DFT results

We ran r²SCAN molecular dynamics on the recoil ejection of HfF from the surface of rearranged form of amorphous HfO2 with F, then modified (O replaced by 2 F: 3.3 per nm²) (kick along the outward normal to the group HfF as a whole, which has 1 Hf-O and 5 Hf-F bonds to the surface and whose Hf lies 2.21 Å below the highest atom, 1.19 nm² cell at 0 K, one trajectory after a recoil of 15.31 eV) (remark: may be off, as the trajectory didn't conserve energy well; a learned potential made the glass) and found that its rise in potential energy 140.55 fs into the simulation is 8.21 eV, its rise in potential energy 164.54 fs into the simulation is 8.37 eV, its rise in potential energy 188.53 fs into the simulation is 7.79 eV, its rise in potential energy 209.53 fs into the simulation is 8.48 eV and its rise in potential energy 236.53 fs into the simulation is 8.89 eV.